Calculated properties

1. ordered HgSe0.25S0.25Te0.5 (C2, no. 5): Stillinger-Weber (force field) formation energy referenced to the I-42d phases of Hg2SeTe and Hg2STe 0.533 meV/atom
2. ordered HgSe0.375S0.125Te0.5 (C2, no. 5): ωB97X (remark: doubtful: it includes the strain energy of another functional's geometry) formation energy referenced to the I-42d phases of Hg2SeTe and Hg2STe 1.100 meV/atom
3. Hg8SeS3Te4 (C2): HSE06 hybrid DFT (remark: doubtful: it includes the strain energy of another functional's geometry) formation energy referenced to the I-42d phases of Hg2SeTe and Hg2STe 0.777 meV/atom